DFT results

## In2O3 in No. 12
DFT (r2SCAN) results
mean distance from the In site to its first shell of neighbours: 2.255 Å

## AsIn4NP2 in No. 8
DFT (r2SCAN) results
mean distance from the In site to its first shell of neighbours: 2.438 Å

## As2In5N2P in No. 8
DFT (r2SCAN) results
mean distance from the In site to its first shell of neighbours: 2.348 Å

## Co2NiIn3 in C2/m
DFT-PBEsol results
mean distance from the In site to its first shell of neighbours: 2.839 Å

## AsGa2In2N3 in No. 8
DFT (r2SCAN) results
mean distance from the In site to its first shell of neighbours: 2.214 Å